DFT results

We ran r2SCAN meta-GGA on an O vacancy next to 2 substitutional N on 2 neighboring O sites, near the interface of amorphous Al2O3 on amorphous InGa3Zn2O8 (distance from interface 1 into the amorphous Al2O3: 0.7 Å) (remark: one site in one model; one charge is only metastable; the glass itself may hold the carrier; includes a wider rearrangement of the stack; the same calculation in HSE06 missed its lab check) and found that its thermodynamic charge-state transition energy (+4/+3) measured from the valence band top of amorphous InGa3Zn2O8 is 0.19 eV.

When an O vacancy near the interface of amorphous HfO2 on amorphous InGa3Zn2O8 (5.0 Å into the amorphous InGa3Zn2O8 from interface 2, at a site bonded to 2 Ga + 1 In) is calculated with TASK (remark: one site in one model; one charge is only metastable; the glass itself may hold the carrier; a nearby site is lower; a lower state of another sort isn't counted; includes a wider rearrangement of the stack; not converged with the cell's size; a lower structure may be missing; the same calculation in HSE06 missed its lab check), the thermodynamic charge-state transition energy (+2/+1) measured from the valence band top of amorphous InGa3Zn2O8 is 3.03 eV.